Calculated properties

a free-standing (111) film of 8 cation layers cut from polar orthorhombic (Pca21) ZrO2, polar axis c, with 4 H2O taken up on each face per 46 Å² cell by PBEsol on r²SCAN+rVV10 geometries (remark: the same calculation in r2SCAN+rVV10 missed its lab check; includes the effect of the field from its faces' net charge) → adsorption energy per H2O relative to the bare film (negative if favorable) -1.122 eV
slab model of the tetragonal HfO2 (100) surface (P42/nmc, free-standing, 8 cation layers), indexed on a 3.6 × 3.6 × 5.2 Å cell, with 3 NH3 taken up on each face per 37 Å² cell by one-shot HSE06 on r²SCAN+rVV10 orbitals and geometries (remark: not checked against measurements; rough, as the bare film leaves this phase) → adsorption energy per NH3 relative to the bare film (negative if favorable) -0.639 eV
Pca2_1 Hf0.5Zr0.5O2 (001) slab in vacuum (6 cation layers), polar axis c, Hf and Zr in alternate planes, with 1 H2O taken up on each face per 26 Å² cell, faces named by its polarization as cut by one-shot HSE06 on r²SCAN+rVV10 orbitals and geometries (remark: the same calculation in r2SCAN+rVV10 missed its lab check; the film left that phase as it relaxed, and what it became depends on the search; rough, as the bare film leaves this phase) → adsorption energy per H2O relative to the bare film (negative if favorable) -1.576 eV
3-cation-layer free-standing (0001) slab of hexagonal wurtzite GaN (P63mc), 2×2 cell, with 3 × (OH⁻ added on the positive face and H⁺ added on the negative face) per 35 Å² cell by one-shot HSE06 on r²SCAN+rVV10 orbitals and geometries (remark: not checked against measurements; rough, as the bare film leaves this phase) → E(products) − E(reactants) per pair of charges put on the faces when the bare slab takes up H2O -2.213 eV